gas-phase dissociation MgH(NEt2) → Mg(NEt2) + H / ωB97M-V//ωB97X-D3(BJ) (remark: not checked against measurements) / bond dissociation energy at 0 K 3.15 eV
monoclinic hafnium oxide, lanthanum-lutetium pair (La_Hf–Lu_Hf), charge -1, spin 1/2, about C1 symmetry, nucleus: Hf with 7 O at 2.01 to 2.32 Å, 2.07 Å from the atom with the most spin / DD-PBE0 on HSE06 geometries (remark: this charge is never the stable one) / net spin within the atom's Voronoi cell -0.014 electrons
amorphous In-Zn-O with In:Zn = 1:2, O atom (bonded to 2 In and 2 Zn at 1.99 to 2.14 Å), no defects, quench #6 / r2SCAN with semicore states (remark: such values missed their lab check; a learned potential made the glass) / ¹⁷O quadrupolar coupling constant C_Q -2.55 MHz
rhombohedral bismuth selenide (R-3m), fluorine interstitial (F_i), chemical potentials referenced to the elemental phases / rev-vdW-DF2 with HSE06 band edges (remark: a lower state may be missing; not checked against measurements) / defect formation energy E^f for a mid-gap Fermi level -1.83 eV / equilibrium charge state for a mid-gap Fermi level -1 e